Crystal, Space group, Case, Functional, Result
CuMg2GaSe4, I-42m, -, "AMSET without the carriers' screening of phonons (r2SCAN's bands fitted to HSE06's, with spin-orbit coupling)", "hole mobility at 600 K (AMSET) 7 cm² V⁻¹ s⁻¹; maximum p-type power factor at 600 K from AMSET 8.3 μW/(cm K²); AMSET-predicted Seebeck coefficient α at n_h = 10¹⁹ cm⁻³ and T = 600 K 469 uV/K; figure of merit zT at 600 K and optimal hole doping, using an assumed value of κ_l 0.39; AMSET hole mobility along the second-best axis at 600 K 7 cm² V⁻¹ s⁻¹; intrinsic hole–polar-phonon scattering rate at 600 K 177.0 per ps"
chalcopyrite zinc silicon arsenide, "I-42d, tetragonal", -, "AMSET without the carriers' screening of phonons (r2SCAN's bands fitted to HSE06's, with spin-orbit coupling)", "hole mobility at 600 K (AMSET) 125 cm² V⁻¹ s⁻¹; maximum p-type power factor at 600 K from AMSET 39.2 μW/(cm K²); AMSET-predicted Seebeck coefficient α at n_h = 10¹⁹ cm⁻³ and T = 600 K 358 uV/K; figure of merit zT at 600 K and optimal hole doping, using an assumed value of κ_l 0.97; AMSET hole mobility along the second-best axis at 600 K 116 cm² V⁻¹ s⁻¹; intrinsic hole–polar-phonon scattering rate at 600 K 28.4 per ps"
AgZn2GaSe4 (silver zinc gallium selenide), "I-42m, tetragonal", -, "AMSET without the carriers' screening of phonons (r2SCAN's bands fitted to HSE06's, with spin-orbit coupling)", "hole mobility at 600 K (AMSET) 13 cm² V⁻¹ s⁻¹; maximum p-type power factor at 600 K from AMSET 11.0 μW/(cm K²); AMSET-predicted Seebeck coefficient α at n_h = 10¹⁹ cm⁻³ and T = 600 K 424 uV/K; figure of merit zT at 600 K and optimal hole doping, using an assumed value of κ_l 0.47; AMSET hole mobility along the second-best axis at 600 K 13 cm² V⁻¹ s⁻¹; intrinsic hole–polar-phonon scattering rate at 600 K 146.3 per ps"
RbK2Ag3As2 (rubidium potassium silver arsenide), "R-3m, rhombohedral", "temperature: 600, bands: hse06, carriers: holes, doping: 19", "AMSET without the carriers' screening of phonons (r2SCAN's bands fitted to HSE06's, without spin-orbit coupling)", "hole mobility at 600 K (AMSET) 8 cm² V⁻¹ s⁻¹; AMSET hole mobility along the second-best axis at 600 K 9 cm² V⁻¹ s⁻¹; POP share of the total hole scattering rate at 600 K (pure crystal) 95 %; intrinsic hole–polar-phonon scattering rate at 600 K 242.6 per ps; μ_h (p = 10¹⁹ cm⁻³, 600 K, AMSET) 7 cm² V⁻¹ s⁻¹; σ (p = 10¹⁹ cm⁻³, 600 K, AMSET) 11 S/cm"